A neutral Se vacancy (V_{Se}) (site 1 of 3) in beta-Ga₂Se₃ in Cc (30-atom cell, Se-rich) was studied in DFT (LDA) (remark: doubtful: it includes the strain energy of another functional's geometry), where its defect formation enthalpy ΔHf equals 2.63 eV.

Within DFT-r2SCAN, Ba₂Pd₄Bi₃As in I4mm (remark: doubtful: the cell and its end members may not have kept one structure) is found to have a mixing enthalpy with respect to P4/mmm BaPd₂As₂ and P4/mmm BaPd₂Bi₂ of 17.99 meV/atom.

the rock-salt TiN(1 1 0) surface in Fm-3m (7.5 Å film) was studied in DFT (LDA), where its work function φ equals 3.14 eV. As measured, TiN (Fm-3m) has a work function of 4.7 eV.

Within DFT-r2SCAN, a neutral Si-on-Ti antisite defect (Si_{Ti}) in LuTiSi in P4/nmm (24-atom cell, from the pure elements) is found to have a defect formation enthalpy ΔHf of 0.21 eV.

Within AM05, chalcopyrite-type ZnSnSb₂ is found to have an E_form of 0.03 eV per atom.

the TiO₂(10-11) surface in P3₁21 (7.8 Å film) was studied in DFT-PBEsol, where its conduction band minimum below the vacuum level equals 4.50 eV. In experiments on TiO2 (rutile, P42/mnm), the electron affinity is 3.9 eV (approximate).

Within DFT-PBE, the (11-20) surface of V2MnCoSb2 in R3m (4.1 Å film) (remark: doubtful) is found to have a work function φ of 4.23 eV.

Ti substituting for Ta in TaNbCr4 in F-43m (1 in 4) was studied in DFT-PBEsol, where its ΔE_sub equals -0.14 eV.

Within DFT-PBE, the 2H-Si(10-10) surface (6.7 Å film, hydrogen-capped) is found to have a nucleus-to-nucleus film thickness excluding hydrogen atoms of 4.384 Å and a smallest separation between two non-hydrogen atoms of 2.354 Å.

The (010) surface of BaSeS in Cc (4.9 Å film) was studied in PBE+D3, where its calculated minimum vertical band gap equals 1.571 eV.

Within PBE0@PBE, the YNbO₄(0 0 1) surface in P2/c (5.3 Å film) is found to have an IP of 8.87 eV.

Within r2SCAN+rVV10, TiSi in Cmmm is found to have an electronic DOS in a window of about ±0.2 eV centered on the Fermi energy of 0.507 states/eV per atom.

A neutral C interstitial in HfTa2Nb3N6 in Pm (24-atom cell) was studied in rev-vdW-DF2, where its electronic DOS in a window of about ±0.4 eV centered on the Fermi energy equals 0.240 states/eV per atom.

Within DFT-PBEsol, the BaSrTiSnO₆(1 0 0) surface in I-4 (5.7 Å film) is found to have a ⟨dNN⟩ of 2.018 Å, a film thickness (nucleus to nucleus) of 4.806 Å and a shortest interatomic distance of 1.753 Å.

Within PET-OMat-S (machine-learned potential), Al₃Co in Pm-3m is found to have a mean atomic volume of 13.6 A^3/atom.

Within DFT-r2SCAN, a Sb-for-Si substitution (Sb_{Si}) (site 5 of 5) in CSi₅ in P-6m2 (1 in 30) is found to have a length of lattice vector a of 3.611 Å, a cell length c of 18.13 Å, an average bond length at the dopant site (4 nearest neighbors) of 2.511 Å and a volume change per atom of 2.306 %.